crystal, space group, case, theory, remark, result
the reaction SiH(CH3)3* → SiH(CH3)2* + CH3* on Ru(0001) precovered with 9.8 O per nm², -, 1.02 nm² cell, RPBE//rev-vdW-DF2, "the barrier may be too high, as the path starts above the reactants' lowest state; the layer rearranges into a higher form than its reference, and a lower one may exist; any barrier to entering the layer is left out; DFT didn't follow the whole path", "transition-state level on the energy profile, with the gas-phase reactant as zero 1.79 eV"
amorphous oxide with a metal composition of In:Ga:Zn = 2:1:1, -, "O atom (bonded to 1 In, 1 Ga and 2 Zn; 2.96 Å from the defect) at an O vacancy holding one H (charge -1; as H on metal; the missing O was bonded to 3 In and 1 Zn; nearest metals In at 1.8 Å, In at 2.1 Å, Zn at 2.2 Å, In at 2.3 Å and Ga at 3.2 Å)", HSE06 on r2SCAN geometries, "such values missed their lab check; a learned potential made the glass; it may ionize in a larger cell; metals trap two of the electrons, and in HSE06 such forms are almost never as stable as charge +1", ¹⁷O quadrupolar coupling constant C_Q -2.87 MHz
"SiHCl3(ads) → SiCl3(ads) + H(ads) on Si-terminated Mo3Si(110), CO-precovered at 3.0 nm⁻²", -, slab area 1.35 × 10⁻¹⁴ cm² per cell, rev-vdW-DF2, this method missed its lab check on clean surfaces' barriers, "ETS − EIS, with the adsorbed reactant as initial state 0.09 eV"
"hydroxylated wurtzite ZnO(0001), with 5.6 bridging OH per nm²", -, "ordered monolayer of the silanetriol C12H28O3Si (O-H* + R-Si(OH)3 → O-Si(OH)2R* + H2O, R = dodecyl), 3.7 molecules per nm², 2 per cell", rev-vdW-DF2, "this kind of calculation missed its lab check; the polar slab has an unscreened field; the silanes aren't cross-linked; protons moved, so the layer isn't quite the equation's product; includes a rearrangement of the surface", "z_max(molecules) − z_max(uncoated surface), excluding H atoms 12.0 angstrom"
diamond cubic silicon, Fd-3m, "complex formed by bismuth at a substitutional site and platinum at a substitutional site, M_tot = 1 μ_B at q = 0, M_tot = 0 μ_B at q = -1, metastable state at q = -1", HSE06 hybrid DFT, the spin is unsure; such values missed their lab check, "reorganization energy in charge state 0, from the optimized geometry of charge state -1 0.08 eV; Huang–Rhys factor on the q = 0 potential energy surface, starting from the q = -1 structure 4.4; ħω_eff, charge state q = 0, along the 0/-1 configuration coordinate 17 meV; reorganization energy in charge state -1, from the optimized geometry of charge state 0 0.08 eV; Huang–Rhys factor on the q = -1 potential energy surface, starting from the q = 0 structure 4.4; ħω_eff, charge state q = -1, along the 0/-1 configuration coordinate 17 meV"
pristine copper (111) substrate, -, "O atom (in C6H5CoO; bonded to C) of the adsorbed product of the step CoCp(CO)2 → Co(C5H5)(CO)* + CO*, surface coverage 1.14 nm⁻²", r2SCAN+rVV10, not fully relaxed in its magnetic state; the product may have lower forms, interatomic distance between bonded O and C atoms 1.17 angstrom; height relative to the topmost heavy atom of the surface before adsorption 2.6 angstrom
gas-phase dissociative electron attachment e⁻ + InCl2(hmds) → InCl2⁻ + hmds, -, hmds: bis(trimethylsilyl)amido, ωB97M-V//ωB97X-D3(BJ), not checked against measurements, thermochemical threshold at 0 K 0.05 eV
organosilicate glass (SiCOH) with CH3/Si = 1/3 (Si30C10O55H30 model), -, "reaction Si-O + H2S → Si-SH + H-O of one molecule with one Si-O bond, one bond selected for low ETS, r = 1.62 Å, CN(attacked Si) = 4 O, CN(leaving O) = 2 Si, θ(Si–O–Si) = 122°", r2SCAN+rVV10, the glass is a bond-switching model, ZPVE contribution to the reactant-complex energy (w.r.t. the infinitely separated molecule and glass) 0.04 eV; ZPE correction to the TS energy (relative to the gas-phase molecule and the empty glass) -0.02 eV; zero-point energy correction to the reaction energy (relative to the free gas and the empty glass) 0.13 eV
6.25 cat.% La + 6.25 cat.% Y co-doped tetragonal Hf0.5Zr0.5O2 (P42/nmc) with compensating O vacancies on 3.12% of O sites, -, "stress-free, Hf14Zr14La2Y2O62 SQS supercell, one configuration", DFT-LDA, not checked against measurements, mean high-frequency relative permittivity 5.27
"Be/Ge co-substituted GaN in the layered hexagonal phase, kept flat, with cation-site fractions of 4.17% and 4.17%, respectively", -, "stress-free, Ga44Be2Ge2N48 SQS supercell, one configuration", HSE06 on r2SCAN+rVV10 geometries, this method missed its lab check, calculated band-gap energy (counting any defect levels) 2.72 eV
an N vacancy with added F near the interface of Si3N4 on the polar faces of GaN, -, "5.1 Å into the amorphous Si3N4 from interface 1, the Ga face, (0001), of GaN against Si3N4", TASK, one site in one model; one charge is only metastable; the same calculation in HSE06 missed its lab check, "E(+2/+1) − EV, with EV of GaN 3.50 eV"
aqueous [TeO(C6H5O7)(OH)3]²⁻, -, "octahedral, singlet, ligand bound by 1 alcohol O and 1 carboxyl O, protonated at carboxyl O; ligand, in any protonation state: citrate", B3LYP-D4/C-PCM with no outer waters, -, Te–O bond length to the ligand's alcohol group 1.998 angstrom; d(Te–O_carboxyl) 2.114 angstrom; d(Te–O_oxo) 1.872 angstrom; shortest Te–O(hydroxide) distance 1.968 angstrom; longest Te–OH bond 1.973 angstrom
wurtzite gallium(III) nitride, P63mc, "iridium-on-gallium substitution, charge -1, spin 3/2, about C3v symmetry, nucleus: Ga with 4 N at 1.90 to 1.97 Å, 3.15 Å from the atom with the most spin, mean of 3 alike", PBEsol on HSE06 geometries, -, ⁶⁹Ga quadrupole coupling constant -11.6 MHz; net spin within the atom's Voronoi cell 0.013 electrons
amorphous Ga-Zn-O with Ga:Zn = 1:1, -, "O atom (bonded to 2 Ga and 1 Zn at 1.83 to 1.94 Å), pristine, quenched model 8", r2SCAN with semicore states, such values missed their lab check; a learned potential made the glass, ¹⁷O quadrupolar coupling constant C_Q 5.26 MHz
fourth intermediate in the aqueous cleavage of the Si-N bond of Si(NHSiH3)F2-NHSiH3 (a cluster model of silicon nitride) by HF2⁻, -, "3 further explicit waters, etchant at 1 mol/L, associative path; at this point: adduct", B3LYP-D4/C-PCM, -, Si–O bond distance (new bond) 1.930 angstrom; angle between the newly formed bond and the leaving-group bond 82 °
Si–Si bond rupture in aqueous medium with HF as the etching species (silicon represented by the cluster Si(OH)3–Si(SiH3)3), -, "3 additional explicit H₂O, etchant at 1 mol L⁻¹, associative reaction path", LC-ωPBE-D3(BJ)/SMD//B3LYP-D4, "this method missed its lab check; in ωB97M-V/SMD it lies below a neighboring minimum, so is no barrier from that side", ΔG(separated reactants → H-transfer TS3) at 25 °C 44.5 kJ/mol